Simulation summary

Crystal; System; Theory; Remark; Quadrupole coupling C_Q of ¹⁷O [MHz]
a-Ga-Zn-O (cation ratio Ga:Zn = 5:1); "O atom (bonded to 4 Ga; 2.91 Å from the defect) at an O vacancy holding one H (charge +1; as H on metal; the missing O was bonded to 3 Ga; nearest metals Ga at 1.7 Å, Ga at 2.7 Å, Ga at 2.8 Å, Ga at 3.1 Å and Ga at 3.4 Å)"; LAK on r2SCAN geometries; "such values missed their lab check; a learned potential made the glass"; 2.93